First-principles data

(101) surface of α-cristobalite SiO₂ with 4.9 NH₂ groups per nm², band of the symmetric N-H stretch of weakly hydrogen-bonded NH2 bonded to Si (the lower in wavenumber of 2 such; one mode per cell) at the reacting site before the step N-H* + Hf(NEtMe)4 → N-Hf(NEtMe)3* + HNEtMe, supercell cross-section 1.6 nm² by PBEsol (remark: not checked against measurements; one of several forms of this termination; rough, from few k-points) → infrared intensity (per cell, summed over both in-plane directions) 500 km/mol
β-Si₃N₄(0001) surface terminated with 6.0 NH₂ and 6.0 NH per nm², band of the rock of CH3 bonded to C (the higher in wavenumber of 2 such; 2 modes per cell) at the reacting site after the step N-H* + Hf(MeCp)2Me(OMe) → N-Hf(MeCp)2(OMe)* + CH4, supercell cross-section 1.5 nm² by r²SCAN+rVV10 (remark: not checked against measurements; the product may have lower forms) → infrared intensity (per cell, field normal to the surface) 3.2 km/mol
(2×1) reconstruction of clean Si(001), band of the symmetric Si-H stretch of SiH2 bonded to two Ge (one mode per cell) at the reacting site after the step SiH2(g) → SiH2* (at the two atoms of one dimer (bare Ge and bare Ge)), supercell cross-section 2.4 nm² by r²SCAN+rVV10 (remark: not checked against measurements; this method's intensities are noisy on Si and Ge, and weak ones by twofold or more; the product may have lower forms) → infrared intensity (per cell, field normal to the surface) 44 km/mol
H-terminated Ge(110) (apart from the reaction site), band of the Ge-H stretch of GeH bonded to three Ge (2 modes per cell) at the reacting site after the step SiH3CH3(g) → SiH2CH3* + H* (at two bonded surface atoms (bare Ge and bare Ge)), supercell cross-section 1.4 nm² by rev-vdW-DF2 (remark: not checked against measurements; the product may have lower forms) → infrared intensity (per cell, field normal to the surface) 24 km/mol